| formula | symmetry | system | functional | remark | result |
|---|---|---|---|---|---|
| tin monoarsenide (SnAs) | P6_3/mmc, #194 | (10-10)-oriented surface, 3.4 Å slab | r²SCAN | - | specific surface energy 0.57 J m⁻² |
| V5Se4 | I4/m | Si substituting for V (12-fold site), 10% Si | r2SCAN+D3(BJ) | - | density of electronic states g(E) within roughly 0.4 eV on either side of the Fermi level 0.576 states/eV per atom |
| delafossite copper(I) aluminate | R-3m, #166 | - | r2SCAN+D4 | - | calculated largest gap near E_F 2.277 eV; calculated electronic gap between occupied and empty levels 2.277 eV |
| silver zinc aluminum selenide AgZn2AlSe4 | I-42m, #121 | Ga dopant on an Al site, 1 of 5 replaced | r2SCAN+rVV10 | doubtful: it includes the strain energy of another functional's geometry | energy of substitution 0.79 eV |